Task: estimate the r²SCAN+rVV10 result for CuInTe2(103) with a Zr3AlN(001) overlayer (remark: this method failed a lab check: work of separation).
Answer: work of separation 2.10 J/m²

Task: estimate the r²SCAN+rVV10 result for CdAs2(100) with a cubic CdS(111)A overlayer.
Answer: work of separation 0.70 J/m², shortest distance across 2.29 Å and interface dipole 0.44 eV

Q: What does r²SCAN+rVV10 give for rock-salt NbN(100) with a Nb(100) overlayer?
A: The work of separation is 2.89 J/m², the shortest distance across is 2.27 Å and the contact potential is 0.39 eV.

Q: What does r²SCAN+rVV10 give for P21/m ZrS3(001) on R-3m YOF(0001)?
A: The work of separation is 0.26 J/m², the shortest distance across is 2.96 Å and the interface dipole is 0.00 eV.

Task: estimate the r²SCAN+rVV10 result for CuAlSe2(110) with a PrPt2(110) overlayer (remark: this method failed a lab check: work of separation).
Answer: work of separation 1.82 J/m²

Task: estimate the r²SCAN+rVV10 result for the W(110)/baddeleyite-type ZrO2(−111) interface (remark: this method failed a lab check: a work of adhesion's change between two substrates).
Answer: work of separation 1.82 J/m², work of adhesion (at most twice the metal's surface energy) 1.82 J/m² and contact angle 122 degrees

Q: What does r²SCAN+rVV10 give for InGaO3(10-12) with an YN(100) overlayer?
A: The work of separation is 1.71 J/m², the shortest distance across is 2.19 Å and the interface dipole is -2.63 eV.

Q: What does r²SCAN+rVV10 give for Sb2Se3(100) with a FeP2(101) overlayer?
A: The work of separation is 0.76 J/m², the shortest distance across is 2.36 Å and the interface dipole is 0.45 eV.

Task: estimate the r²SCAN+rVV10 result for InN(11-20) with a CoGe2(110) overlayer (remark: this method failed a lab check: work of separation).
Answer: work of separation 2.16 J/m²

Q: What does r²SCAN+rVV10 give for AgGaS2(110) with a ScAs(100) overlayer (remark: this method failed a lab check: work of separation)?
A: The work of separation is 0.97 J/m².

Task: estimate the r²SCAN+rVV10 result for SiGe(110) with a Mn2Au(001) overlayer (remark: this method failed a lab check: work of separation).
Answer: work of separation 2.80 J/m²

Q: What does r²SCAN+rVV10 give for the NaInI4O12 homobilayer?
A: The work of separation is 0.847 J/m², the shear stiffness is 64.3 GPa/nm and the gap between the layers' outermost nuclei is 0.580 Å.

Q: What does r²SCAN+rVV10 give for the In(101)/NbSi2(0001) interface?
A: The work of separation is 1.92 J/m², the work of adhesion (at most twice the metal's surface energy) is 1.03 J/m², the contact angle is 0 degrees and the spacing is 2.40 Å.

Q: What does r²SCAN+rVV10 give for Pt2Si(100) with a NbRh3(100) overlayer?
A: The work of separation is 4.37 J/m², the shortest distance across is 2.35 Å and the contact potential is -0.52 eV.

Task: estimate the r²SCAN+rVV10 result for monoclinic MoTe2(001) with a TaAs(101) overlayer.
Answer: work of separation 0.97 J/m², shortest distance across 2.70 Å and contact potential -0.30 eV

Task: estimate the r²SCAN+rVV10 result for the Pt(001)/Al-terminated LiAlO2(101) interface (remark: this method failed a lab check: a work of adhesion's change between two substrates).
Answer: work of separation 1.46 J/m², work of adhesion (at most twice the metal's surface energy) 1.46 J/m² and contact angle 115 degrees